Relaxed structures from a DFT study of an ordered monolayer of the amine C10H6F17N (R-NH2 → RNH2*, R = 1H,1H,2H,2H-perfluorodecyl) on bare GaN(10-10)

They can include metastable forms, forms that only their symmetry keeps from distorting, and reference structures, such as a clean host or a free molecule. Many lattices were held, and may come from another functional. Learned potentials proposed many of the starting structures, and made any amorphous part.

A slab (10 C, 17 F, 16 Ga, 6 H and 17 N atoms), relaxed in rev-vdW-DF2 with the first 16 atoms held:
66
Lattice="5.5842 3.0316 0 -2.4687 4.5474 0 0 0 42" pbc="T T F"
N 0.464 2.475 1
N 3.256 3.991 1
Ga 1.319 0.9 1.248
Ga 4.111 2.416 1.248
Ga -1.228 2.262 1.797
Ga 1.564 3.777 1.797
N -2.155 3.97 1.881
N 0.637 5.486 1.881
N -0.935 1.723 3.729
N 1.857 3.239 3.729
Ga -0.011 0.02 3.779
Ga 2.781 1.536 3.779
Ga 0.163 3.03 4.622
Ga 2.955 4.546 4.622
N -0.769 4.747 4.649
N 2.023 6.263 4.649
Ga 1.393 0.76 6.519
Ga 4.188 2.277 6.514
N 0.457 2.478 6.503
N 3.255 3.991 6.489
Ga 1.563 3.803 7.409
Ga 4.33 5.304 7.417
N 0.629 5.515 7.432
N 3.41 7.024 7.44
Ga 2.766 1.501 9.313
N 1.875 3.233 9.28
Ga -2.435 4.561 9.327
N 4.63 4.726 9.303
Ga 0.089 3.154 9.932
N -0.765 4.755 10.213
N 2.035 6.242 10.168
Ga 2.95 4.526 10.297
H 1.818 6.65 11.1
N 3.233 3.754 12.003
H 1.509 2.579 12.185
H 0.801 5.016 12.452
H 3.897 4.257 12.591
C 2.102 3.293 12.794
F -0.624 2.84 13.259
C 1.159 4.414 13.306
H 2.468 2.704 13.65
C -0.106 3.917 13.978
F -1.094 4.881 13.96
H 1.694 5.089 13.996
F 4.605 4.37 15.378
C 0.06 3.479 15.474
F 1.261 2.834 15.614
F 3.308 6.131 15.776
C -1.057 2.533 16.038
F 0.104 4.623 16.225
F 3.796 3.051 17.475
C -0.948 2.257 17.585
F 0.316 1.812 17.85
F 2.353 4.689 17.891
C 3.614 4.229 18.139
F -1.156 3.435 18.241
F 2.773 1.751 19.549
C 3.747 3.938 19.681
F 4.988 3.422 19.92
F 1.435 3.451 20.07
C 2.684 2.926 20.238
F 3.614 5.109 20.37
C 2.829 2.579 21.759
F 1.56 6.57 22.027
F 1.86 1.688 22.076
F 2.672 3.68 22.525

A slab (10 C, 17 F, 16 Ga, 6 H and 17 N atoms), relaxed in rev-vdW-DF2 with the first 16 atoms held:
66
Lattice="5.5842 3.0316 0 -2.4687 4.5474 0 0 0 42" pbc="T T F"
N 0.464 2.475 1
N 3.256 3.991 1
Ga 1.319 0.9 1.248
Ga 4.111 2.416 1.248
Ga -1.228 2.262 1.797
Ga 1.564 3.777 1.797
N -2.155 3.97 1.881
N 0.637 5.486 1.881
N -0.935 1.723 3.729
N 1.857 3.239 3.729
Ga -0.011 0.02 3.779
Ga 2.781 1.536 3.779
Ga 0.163 3.03 4.622
Ga 2.955 4.546 4.622
N -0.769 4.747 4.649
N 2.023 6.263 4.649
Ga 1.394 0.76 6.518
Ga 4.188 2.278 6.511
N 0.458 2.479 6.503
N 3.257 3.993 6.489
Ga 1.566 3.803 7.409
Ga 4.333 5.306 7.419
N 0.631 5.515 7.431
N 3.408 7.024 7.438
Ga 2.762 1.5 9.309
N 1.881 3.236 9.279
Ga -2.435 4.564 9.322
N 4.638 4.731 9.308
Ga 0.1 3.158 9.94
N -0.768 4.752 10.199
N 2.036 6.24 10.159
Ga 2.962 4.523 10.299
H 1.879 6.544 11.132
H 2.267 1.979 12.018
N 3.049 4.006 12.109
H 1.099 3.279 12.351
C 2.144 2.948 12.547
H 3.971 3.935 12.544
F -0.639 4.892 13.798
F 0.085 1.691 14.077
C 2.262 2.677 14.051
H 3.308 2.438 14.313
C 1.409 1.49 14.45
H 1.96 3.561 14.633
F 3.595 6.602 15.725
C 1.443 1.192 15.982
F 0.24 5.296 16.271
F 4.734 3.716 16.364
C -2.07 4.691 16.504
F 1.235 2.369 16.648
F 2.641 5.187 17.788
C -1.879 4.277 18.011
F -0.66 3.681 18.145
F 3.86 2.36 18.449
C 2.616 6.315 18.559
F 0.562 0.867 18.765
F 1.768 3.745 19.851
C 2.815 5.889 20.06
F 4.037 5.295 20.196
F 0.494 5.455 20.481
C 1.731 4.888 20.594
F 2.779 7.01 20.839
C 1.9 4.463 22.092
F 3.085 3.849 22.296
F 0.906 3.594 22.393
F 1.806 5.528 22.916

A slab (10 C, 17 F, 16 Ga, 6 H and 17 N atoms), relaxed in rev-vdW-DF2 with the first 16 atoms held:
66
Lattice="0.3234 6.0632 0 -5.2608 3.0316 0 0 0 42" pbc="T T F"
N -4.797 5.507 1
N -2.005 7.022 1
Ga -3.942 3.932 1.248
Ga -1.15 5.448 1.248
Ga -1.228 2.262 1.797
Ga -3.697 6.809 1.797
N -2.155 3.97 1.881
N -4.624 8.518 1.881
N -0.935 1.723 3.729
N -3.404 6.27 3.729
Ga -0.011 0.02 3.779
Ga -2.48 4.567 3.779
N -3.561 3.231 4.649
N -0.769 4.747 4.649
Ga -5.098 6.062 4.622
Ga -2.306 7.578 4.622
Ga -3.867 3.799 6.515
Ga -1.074 5.306 6.518
N -4.815 5.505 6.49
N -1.989 7.032 6.493
N -2.162 3.967 7.426
Ga -3.712 6.84 7.363
Ga -1.228 2.265 7.471
N -4.642 8.567 7.452
N -3.388 6.228 9.137
Ga -2.407 4.549 9.28
Ga 0.263 6.061 9.343
N -0.935 1.741 9.454
N -3.549 3.218 10.174
N -0.792 4.771 10.25
Ga -5.03 6.229 10.184
Ga -2.407 7.501 10.21
H -3.71 3.534 11.14
N -3.482 6.645 11.749
H -2.976 5.804 12.061
H -4.605 8.205 12.57
H -2.391 2.579 12.911
C -3.894 7.435 12.917
C -3.017 2.015 13.626
H -4.437 6.8 13.634
H -2.056 7.298 14.075
F -3.96 4.15 14.165
C -3.441 2.977 14.719
F -1.257 3.867 14.852
F -4.114 8.492 15.492
C -2.264 3.379 15.65
F -1.818 2.231 16.246
F -2.465 5.689 16.202
C -2.554 4.444 16.766
F -3.816 4.284 17.249
F -0.296 4.089 17.471
C -1.543 4.34 17.968
F -0.747 6.567 18.184
F -1.933 3.293 18.753
C -1.466 5.626 18.858
F -2.731 6.096 19.065
F -4.967 7.587 20.078
F -4.808 4.153 20.278
C -0.786 5.376 20.254
F -1.632 1.539 20.935
C -0.619 0.622 20.958
F -1.684 4.752 21.071
C -0.178 0.445 22.447
F -4.177 8.571 22.554
F -4.91 4.644 22.878
F -0.904 6.194 23.235

A slab (20 C, 34 F, 40 Ga, 12 H and 42 N atoms), relaxed in rev-vdW-DF2 with the first 40 atoms held:
148
Lattice="-2.1454 10.6106 0 -8.053 1.5158 0 0 0 42" pbc="T T F"
N -2.328 0.959 1
N -7.589 3.991 1
N -4.797 5.507 1
N -2.005 7.022 1
N -7.266 10.054 1
Ga -6.734 2.416 1.248
Ga -3.942 3.932 1.248
Ga -1.15 5.448 1.248
Ga -6.411 8.479 1.248
Ga -3.619 9.995 1.248
Ga -1.228 2.262 1.797
Ga -6.489 5.293 1.797
Ga -3.697 6.809 1.797
Ga -8.957 9.841 1.797
Ga -6.165 11.357 1.797
N -4.948 2.455 1.881
N -2.155 3.97 1.881
N -7.416 7.002 1.881
N -4.624 8.518 1.881
N -9.885 11.549 1.881
N -0.935 1.723 3.729
N -6.196 4.754 3.729
N -3.404 6.27 3.729
N -8.665 9.302 3.729
N -5.873 10.818 3.729
Ga -0.011 0.02 3.779
Ga -5.272 3.052 3.779
Ga -2.48 4.567 3.779
Ga -7.74 7.599 3.779
Ga -4.948 9.115 3.779
Ga -2.63 1.514 4.622
N -6.354 1.715 4.649
N -3.561 3.231 4.649
Ga -7.89 4.546 4.622
Ga -5.098 6.062 4.622
N -8.822 6.263 4.649
Ga -2.306 7.578 4.622
N -6.03 7.778 4.649
N -3.238 9.294 4.649
Ga -7.567 10.609 4.622
N -2.337 0.952 6.492
Ga -6.658 2.271 6.525
Ga -3.864 3.787 6.523
N -7.583 3.996 6.493
N -4.793 5.505 6.49
Ga -9.124 6.828 6.525
N -2.009 7.028 6.504
Ga -6.331 8.338 6.523
Ga -3.537 9.847 6.532
N -7.267 10.052 6.493
Ga -1.243 2.281 7.364
N -4.959 2.479 7.438
N -2.168 3.996 7.44
Ga -6.488 5.325 7.4
Ga -3.721 6.826 7.408
N -7.426 7.032 7.441
N -4.642 8.542 7.448
Ga -8.963 9.873 7.41
Ga -6.188 11.369 7.407
N -9.898 11.58 7.449
N -0.929 1.693 9.272
Ga -5.28 3.001 9.348
N -6.182 4.745 9.281
N -3.424 6.246 9.306
N -8.643 9.296 9.3
N -5.872 10.795 9.297
Ga -2.455 4.554 9.356
Ga -7.708 7.578 9.357
Ga -4.93 9.074 9.369
Ga -10.167 12.114 9.393
Ga -2.709 1.651 9.93
Ga -7.98 4.695 9.889
Ga -2.388 7.718 9.917
N -3.569 3.247 10.225
Ga -5.165 6.144 10.184
N -8.823 6.287 10.225
N -3.243 9.307 10.233
Ga -7.619 10.715 10.168
N -6.358 1.743 10.266
N -6.04 7.799 10.276
H -4.087 4.376 11.526
H -6.536 8.937 11.504
H -6.23 3.636 11.871
N -4.74 5.118 11.936
N -7.073 9.777 11.935
H -8.699 8.497 12.19
H -7.328 5.97 12.304
H -6.414 10.343 12.484
H -9.513 10.938 12.453
F -0.68 2.283 12.602
C -5.84 4.375 12.595
H -4.225 5.691 12.614
C -8.151 9.244 12.791
C -6.943 5.308 13.103
F -2.96 7.419 13.169
C -9.101 10.344 13.29
H -5.435 3.788 13.433
F -1.636 4.738 13.412
C -8.11 4.497 13.628
H -7.72 8.703 13.65
F -3.665 10.056 13.825
H -6.565 5.943 13.92
F -3.082 2.535 14.029
C -2.195 8.19 14.04
H -8.576 11.037 13.971
C -1.13 3.864 14.336
F -7.674 3.546 14.531
F -5.132 7.879 14.626
C -3.153 9.195 14.758
C -2.335 3.125 15.014
F -3.805 5.007 15.014
F -1.715 7.326 15.009
F -8.525 6.098 15.299
F -5.884 10.366 15.406
C -4.35 8.544 15.539
F -2.394 9.91 15.645
F -5.178 2.627 15.688
F -1.858 2.157 15.848
C -3.272 4.067 15.86
F -7.139 8.059 16.326
C -5.279 9.544 16.324
F -3.854 7.642 16.433
F -6.01 5.141 16.461
C -4.448 3.335 16.601
F -2.528 4.697 16.806
F -7.957 10.643 17.036
C -6.399 8.831 17.173
F -4.522 10.298 17.165
F -7.319 2.858 17.316
C -5.42 4.307 17.371
F -3.905 2.468 17.503
F -9.279 8.353 17.851
C -7.372 9.797 17.939
F -8.122 5.418 18.117
F -5.798 8.029 18.099
C -6.556 3.588 18.176
F -4.692 5.058 18.247
C -8.517 9.067 18.726
F -2.071 9.345 18.676
F -6.643 10.532 18.828
C -7.518 4.546 18.956
F -5.996 2.752 19.1
C -9.492 10.007 19.512
F -8.469 3.791 19.552
F -7.962 8.214 19.636
F -6.852 5.237 19.903
F -2.367 7.717 20.118
F -8.836 10.716 20.454

A slab (20 C, 34 F, 40 Ga, 12 H and 42 N atoms), relaxed in rev-vdW-DF2 with the first 40 atoms held:
148
Lattice="-13.6372 -1.5158 0 -0.3234 -6.0632 0 0 0 42" pbc="T T F"
N -5.444 -6.62 1
N -13.497 -5.104 1
N -2.652 -5.104 1
N -10.705 -3.588 1
N -7.912 -2.072 1
Ga -12.642 -6.679 1.248
Ga -9.85 -5.163 1.248
Ga -7.057 -3.647 1.248
Ga -4.265 -2.131 1.248
Ga -1.473 -0.616 1.248
Ga -4.343 -5.317 1.797
Ga -12.396 -3.802 1.797
Ga -1.551 -3.802 1.797
Ga -9.604 -2.286 1.797
Ga -6.812 -0.77 1.797
N -10.855 -6.64 1.881
N -8.063 -5.125 1.881
N -5.271 -3.609 1.881
N -13.324 -2.093 1.881
N -2.479 -2.093 1.881
N -4.051 -5.856 3.729
N -12.104 -4.341 3.729
N -1.259 -4.341 3.729
N -9.312 -2.825 3.729
N -6.519 -1.309 3.729
Ga -11.179 -6.043 3.779
Ga -0.334 -6.043 3.779
Ga -8.387 -4.527 3.779
Ga -5.595 -3.012 3.779
Ga -2.803 -1.496 3.779
N -12.261 -7.38 4.649
Ga -5.745 -6.065 4.622
N -9.469 -5.864 4.649
Ga -2.953 -4.549 4.622
N -6.677 -4.348 4.649
Ga -11.006 -3.033 4.622
Ga -0.161 -3.033 4.622
N -3.885 -2.832 4.649
Ga -8.214 -1.517 4.622
N -1.093 -1.316 4.649
Ga -12.564 -6.825 6.527
N -5.443 -6.625 6.488
Ga -9.768 -5.306 6.529
N -13.494 -5.105 6.493
N -2.654 -5.101 6.498
Ga -6.981 -3.791 6.525
N -10.713 -3.592 6.494
Ga -4.187 -2.279 6.523
N -7.909 -2.068 6.492
Ga -1.394 -0.754 6.524
Ga -7.139 -6.801 7.4
N -10.871 -6.614 7.447
Ga -4.366 -5.304 7.398
N -8.077 -5.094 7.448
Ga -12.421 -3.78 7.405
Ga -1.555 -3.776 7.397
N -5.283 -3.587 7.437
Ga -9.619 -2.263 7.37
N -2.491 -2.068 7.436
N -13.339 -2.064 7.451
N -4.06 -5.884 9.288
N -12.106 -4.35 9.3
N -1.241 -4.347 9.291
N -9.307 -2.856 9.281
Ga -2.76 -1.517 9.345
N -6.507 -1.331 9.275
Ga -11.158 -6.057 9.372
Ga -8.344 -4.56 9.394
Ga -5.604 -3.07 9.352
Ga -0.012 -0.017 9.381
Ga -3.032 -4.422 9.914
Ga -11.089 -2.874 9.936
Ga -8.295 -1.375 9.906
Ga -0.222 -2.931 10.135
Ga -5.81 -5.979 10.152
N -9.473 -5.852 10.236
N -3.887 -2.824 10.218
N -12.273 -7.348 10.253
N -6.68 -4.332 10.264
N -1.113 -1.29 10.254
H -4.441 -1.728 11.47
H -12.553 -5.759 11.885
N -5.016 -0.923 11.887
N -13.398 -5.177 12.036
H -6.632 -2.253 12.065
H -7.887 -5.947 12.335
H -0.469 -4.343 12.337
H -1.372 -1.598 12.4
H -4.73 -6.416 12.481
H -12.554 -3.352 12.682
C -6.116 -1.501 12.69
C -13.233 -4.127 13.078
C -7.391 -6.47 13.173
C -0.976 -2.01 13.357
F -9.02 -1.781 13.371
F -3.097 -5.667 13.567
H -5.697 -2.048 13.551
H -6.832 -5.712 13.748
H -1.659 -2.793 13.727
F -0.495 -5.901 13.921
F -9.807 -5.098 13.853
H -12.785 -4.552 13.989
C -8.135 -0.979 14.075
C -0.945 -0.901 14.375
C -2.373 -0.329 14.679
C -9.282 -5.94 14.798
F -3.233 -1.382 14.829
F -11.55 -6.673 14.934
F -4.41 -3.834 15.145
F -7.563 -1.779 15.051
F -8.402 -5.223 15.569
F -0.384 -1.303 15.569
C -10.451 -6.433 15.719
F -1.921 -4.452 15.785
F -5.224 -5.739 15.919
C -2.837 -5.458 15.921
C -4.255 -4.797 16.104
F -10.873 -4.144 16.248
F -9.784 -1.53 16.339
F -13.193 -5.251 16.619
C -10.835 -5.384 16.821
F -5.424 -2.085 16.915
F -2.556 -6.181 17.042
F -6.773 -3.842 17.103
C -12.222 -5.655 17.49
C -4.446 -4.154 17.529
C -5.692 -3.209 17.64
F -12.362 -6.993 17.715
F -9.876 -5.401 17.794
F -3.333 -3.419 17.819
F -4.568 -5.162 18.439
F -7.263 -6.667 18.522
F -0.854 -2.263 18.487
F -11.883 -3.643 18.743
F -8.366 -2.267 18.729
C -12.419 -4.894 18.85
F -0.924 -4.424 19.025
C -6.051 -2.774 19.1
C -7.219 -1.736 19.204
C -0.287 -3.235 19.256
F -4.944 -2.216 19.676
F -11.757 -5.575 19.829
F -6.427 -3.867 19.823
F -7.392 -1.422 20.507
C -0.533 -2.855 20.75
F -1.843 -2.558 20.91
F -13.434 -3.288 21.089
F -0.22 -3.878 21.571

A slab (20 C, 34 F, 40 Ga, 12 H and 42 N atoms), relaxed in rev-vdW-DF2 with the first 40 atoms held:
148
Lattice="-2.1454 10.6106 0 -8.053 1.5158 0 0 0 42" pbc="T T F"
N -2.328 0.959 1
N -7.589 3.991 1
N -4.797 5.507 1
N -2.005 7.022 1
N -7.266 10.054 1
Ga -6.734 2.416 1.248
Ga -3.942 3.932 1.248
Ga -1.15 5.448 1.248
Ga -6.411 8.479 1.248
Ga -3.619 9.995 1.248
Ga -1.228 2.262 1.797
Ga -6.489 5.293 1.797
Ga -3.697 6.809 1.797
Ga -8.957 9.841 1.797
Ga -6.165 11.357 1.797
N -4.948 2.455 1.881
N -2.155 3.97 1.881
N -7.416 7.002 1.881
N -4.624 8.518 1.881
N -9.885 11.549 1.881
N -0.935 1.723 3.729
N -6.196 4.754 3.729
N -3.404 6.27 3.729
N -8.665 9.302 3.729
N -5.873 10.818 3.729
Ga -0.011 0.02 3.779
Ga -5.272 3.052 3.779
Ga -2.48 4.567 3.779
Ga -7.74 7.599 3.779
Ga -4.948 9.115 3.779
Ga -2.63 1.514 4.622
N -6.354 1.715 4.649
N -3.561 3.231 4.649
Ga -7.89 4.546 4.622
Ga -5.098 6.062 4.622
N -8.822 6.263 4.649
Ga -2.306 7.578 4.622
N -6.03 7.778 4.649
N -3.238 9.294 4.649
Ga -7.567 10.609 4.622
N -2.339 0.953 6.494
Ga -6.658 2.272 6.524
Ga -3.865 3.787 6.523
N -7.584 3.996 6.493
N -4.796 5.504 6.489
Ga -9.125 6.829 6.525
N -2.011 7.028 6.502
Ga -6.332 8.338 6.522
Ga -3.539 9.847 6.532
N -7.267 10.053 6.492
Ga -1.244 2.281 7.366
N -4.96 2.479 7.438
N -2.168 3.997 7.438
Ga -6.489 5.324 7.402
Ga -3.724 6.826 7.406
N -7.426 7.032 7.44
N -4.645 8.542 7.449
Ga -8.964 9.873 7.405
Ga -6.19 11.369 7.41
N -9.899 11.581 7.445
N -0.93 1.697 9.274
Ga -5.281 3.002 9.349
N -6.183 4.745 9.284
N -3.425 6.245 9.302
N -8.646 9.295 9.29
N -5.879 10.793 9.304
Ga -2.454 4.554 9.354
Ga -7.707 7.577 9.356
Ga -4.936 9.073 9.375
Ga -10.169 12.116 9.386
Ga -2.709 1.647 9.933
Ga -7.98 4.696 9.9
Ga -2.392 7.721 9.905
N -3.567 3.245 10.218
Ga -5.163 6.144 10.186
N -8.825 6.29 10.228
N -3.243 9.311 10.223
Ga -7.629 10.713 10.167
N -6.363 1.745 10.264
N -6.044 7.798 10.283
H -4.06 4.373 11.517
H -6.599 8.929 11.542
H -6.218 3.652 11.883
N -4.708 5.114 11.934
N -7.158 9.76 11.951
H -8.838 8.528 12.1
H -7.255 5.997 12.366
H -6.53 10.324 12.538
H -9.55 11.002 12.465
C -5.798 4.373 12.609
H -4.186 5.691 12.604
F -0.643 2.346 12.694
C -8.282 9.227 12.751
F -3.169 7.598 13.005
C -6.865 5.323 13.154
C -9.2 10.341 13.281
H -5.381 3.764 13.428
F -1.624 4.718 13.471
H -7.897 8.627 13.592
C -8.036 4.543 13.708
F -3.872 10.07 13.906
H -6.448 5.946 13.96
C -2.359 8.216 13.952
H -8.663 10.963 14.018
F -2.821 2.389 14.382
C -1.029 3.942 14.428
F -7.607 3.577 14.6
F -1.981 7.221 14.838
C -3.248 9.207 14.769
F -5.006 7.588 14.92
F -3.81 4.904 15.016
C -2.141 3.207 15.246
F -8.395 6.279 15.29
F -6.346 9.774 15.298
F -2.426 9.927 15.593
C -4.339 8.524 15.667
F -4.911 2.511 15.978
C -3.174 4.15 15.967
F -1.543 2.448 16.206
C -5.414 9.498 16.27
F -5.982 5.003 16.484
F -4.817 10.661 16.64
F -3.717 7.897 16.707
C -4.263 3.385 16.808
F -2.497 4.982 16.807
F -8.457 9.051 16.975
F -6.366 7.567 17.314
F -7.161 2.757 17.447
C -5.345 4.308 17.472
C -6.148 8.896 17.526
F -7.431 10.908 17.621
F -3.628 2.688 17.792
C -7.531 9.564 17.836
F -8.047 5.345 18.213
C -6.442 3.543 18.295
F -4.72 5.19 18.305
F -5.331 9.05 18.608
F -1.9 9.203 18.912
F -2.215 7.023 18.963
C -7.455 4.467 19.053
F -5.846 2.756 19.238
C -8.028 9.338 19.305
C -9.566 9.56 19.497
F -8.411 3.682 19.6
F -7.747 8.057 19.687
F -6.84 5.151 20.039
F -7.372 10.201 20.127
F -1.786 8.11 20.817

A slab (20 C, 34 F, 40 Ga, 12 H and 42 N atoms), relaxed in rev-vdW-DF2 with the first 40 atoms held:
148
Lattice="-2.1454 10.6106 0 -8.053 1.5158 0 0 0 42" pbc="T T F"
N -2.328 0.959 1
N -7.589 3.991 1
N -4.797 5.507 1
N -2.005 7.022 1
N -7.266 10.054 1
Ga -6.734 2.416 1.248
Ga -3.942 3.932 1.248
Ga -1.15 5.448 1.248
Ga -6.411 8.479 1.248
Ga -3.619 9.995 1.248
Ga -1.228 2.262 1.797
Ga -6.489 5.293 1.797
Ga -3.697 6.809 1.797
Ga -8.957 9.841 1.797
Ga -6.165 11.357 1.797
N -4.948 2.455 1.881
N -2.155 3.97 1.881
N -7.416 7.002 1.881
N -4.624 8.518 1.881
N -9.885 11.549 1.881
N -0.935 1.723 3.729
N -6.196 4.754 3.729
N -3.404 6.27 3.729
N -8.665 9.302 3.729
N -5.873 10.818 3.729
Ga -0.011 0.02 3.779
Ga -5.272 3.052 3.779
Ga -2.48 4.567 3.779
Ga -7.74 7.599 3.779
Ga -4.948 9.115 3.779
Ga -2.63 1.514 4.622
N -6.354 1.715 4.649
N -3.561 3.231 4.649
Ga -7.89 4.546 4.622
Ga -5.098 6.062 4.622
N -8.822 6.263 4.649
Ga -2.306 7.578 4.622
N -6.03 7.778 4.649
N -3.238 9.294 4.649
Ga -7.567 10.609 4.622
N -2.333 0.959 6.493
Ga -6.653 2.272 6.52
Ga -3.87 3.797 6.514
N -7.593 3.99 6.498
Ga -1.072 5.303 6.522
N -4.789 5.52 6.5
N -2.004 7.02 6.491
Ga -6.336 8.342 6.52
Ga -3.542 9.855 6.513
N -7.268 10.062 6.501
Ga -4.024 0.768 7.423
Ga -1.255 2.276 7.409
N -4.952 2.487 7.447
N -2.183 3.991 7.44
Ga -6.499 5.324 7.381
Ga -3.687 6.842 7.425
N -7.43 7.029 7.434
N -4.632 8.549 7.435
Ga -8.976 9.847 7.419
N -9.9 11.569 7.426
Ga -8.022 1.527 9.303
N -0.938 1.705 9.275
Ga -5.279 2.991 9.336
Ga -2.439 4.565 9.322
N -6.163 4.727 9.298
N -3.37 6.271 9.316
Ga -4.974 9.083 9.317
N -8.689 9.279 9.288
N -5.868 10.816 9.31
Ga -7.736 7.585 9.362
Ga -7.96 4.674 9.937
Ga -5.16 6.22 9.948
Ga -7.657 10.713 9.989
N -3.238 9.291 10.145
N -6.365 1.718 10.216
N -3.543 3.209 10.2
N -8.825 6.262 10.19
N -6.042 7.794 10.204
Ga -2.608 1.476 10.282
Ga -2.298 7.593 10.335
H -3.438 9.702 11.08
H -3.706 3.497 11.177
N -2.099 0.867 11.994
N -2.009 7.442 12.165
H -7.574 7.624 12.179
H -7.473 2.114 12.282
H -1.003 2.673 12.253
H -1.848 5.349 12.488
H -5.002 11.089 12.556
F -6.52 4.425 12.729
H -2.539 8.114 12.718
C -1.237 1.732 12.799
C -1.563 6.308 12.956
F -7.064 9.892 12.953
C -8.093 7.725 13.146
C -7.952 2.563 13.172
F -5.123 2.093 13.571
H -1.74 2.064 13.722
C -6.984 3.567 13.746
H -7.877 6.81 13.723
F -3.737 4.172 13.843
F -5.301 7.964 13.811
H -0.071 0.248 13.912
H -2.043 6.342 13.945
C -7.474 8.907 13.859
C -5.722 2.974 14.431
F -7.607 4.37 14.681
C -6.22 8.483 14.692
F -8.356 9.527 14.723
F -5.109 10.59 14.73
C -4.639 4.039 14.872
F -5.224 5.249 15.077
F -6.144 2.272 15.529
F -6.618 7.49 15.546
F -3.333 8.592 15.452
F -1.628 4.229 15.582
C -5.512 9.575 15.56
F -3.447 2.357 16.051
C -3.862 3.652 16.176
F -2.949 5.857 16.308
F -0.992 0.563 16.396
C -4.251 9.066 16.353
C -2.609 4.546 16.477
F -6.407 10.071 16.459
F -9.373 10.776 17.087
F -4.72 3.761 17.232
F -4.644 8.049 17.171
C -3.531 10.159 17.225
F -7.767 5.624 17.459
F -8.585 7.696 17.542
C -2.04 4.371 17.932
C -2.264 9.636 17.997
C -8.641 6.45 18.101
F -4.412 10.652 18.142
F -2.03 3.042 18.248
F -7.396 2.795 18.336
F -5.198 1.193 18.536
F -2.612 8.544 18.741
F -2.865 5.025 18.8
C -7.535 1.595 18.971
C -6.123 1.194 19.518
C -8.153 6.581 19.58
F -6.843 6.92 19.568
F -0.307 0.241 20.044
F -8.305 10.578 20.086
F -8.294 5.404 20.233
F -8.838 7.537 20.239
F -5.755 2.098 20.453

A slab (10 C, 17 F, 24 Ga, 6 H and 25 N atoms), relaxed in rev-vdW-DF2 with the first 24 atoms held:
82
Lattice="8.3763 4.5474 0 -2.4687 4.5474 0 0 0 42" pbc="T T F"
N 0.464 2.475 1
N 3.256 3.991 1
N 6.048 5.507 1
Ga 1.319 0.9 1.248
Ga 4.111 2.416 1.248
Ga 6.903 3.932 1.248
Ga -1.228 2.262 1.797
Ga 1.564 3.777 1.797
Ga 4.356 5.293 1.797
N -2.155 3.97 1.881
N 0.637 5.486 1.881
N 3.429 7.002 1.881
N -0.935 1.723 3.729
N 1.857 3.239 3.729
N 4.649 4.754 3.729
Ga -0.011 0.02 3.779
Ga 2.781 1.536 3.779
Ga 5.573 3.052 3.779
Ga 0.163 3.03 4.622
Ga 2.955 4.546 4.622
N -0.769 4.747 4.649
Ga 5.747 6.062 4.622
N 2.023 6.263 4.649
N 4.815 7.778 4.649
Ga 1.396 0.762 6.512
N 0.464 2.476 6.491
Ga 6.976 3.788 6.524
N 3.247 3.988 6.498
N 6.053 5.513 6.497
Ga 1.723 6.822 6.527
Ga -1.226 2.291 7.414
Ga 1.54 3.79 7.416
N -2.162 4.002 7.431
Ga 4.342 5.319 7.383
N 0.616 5.506 7.439
N 3.414 7.031 7.45
N -0.915 1.725 9.29
N 1.855 3.215 9.298
Ga 8.347 4.537 9.308
N 4.661 4.735 9.289
Ga 0.359 6.073 9.324
Ga 3.124 7.573 9.403
Ga 2.877 4.681 9.956
Ga 5.676 6.208 9.951
N -0.759 4.72 10.17
N 2.011 6.269 10.224
N 4.822 7.806 10.223
Ga 0.183 3.017 10.286
H -0.984 5.104 11.109
N 0.439 2.273 12.012
H 7.394 4.569 12.265
H 6.732 7.149 12.304
F 5 5.25 12.406
H 1.207 2.671 12.555
C -0.774 2.149 12.824
C 7.253 5.219 13.15
F 2.953 7.323 13.341
C 5.804 5.113 13.554
H -0.689 2.71 13.77
F 3.055 4.391 14.028
H 7.895 4.838 13.957
F 3.029 1.761 14.17
C 5.367 3.79 14.252
F 5.445 6.148 14.395
C 3.943 3.83 14.908
C 3.371 2.424 15.317
F 6.26 3.535 15.261
F 1.138 3.197 15.595
F -1.089 4.846 15.577
F 4.021 4.613 16.021
F 1.869 6.266 15.972
C 2.111 2.491 16.254
F 7.554 6.005 16.366
C 1.51 1.103 16.676
C 0.095 1.21 17.346
F 5.695 7.921 17.342
F 2.442 3.146 17.401
F -0.097 5.06 17.554
C 8.013 4.473 18.113
F 0.077 2.241 18.239
F 6.707 4.607 18.432
F -2.123 4.314 19.25
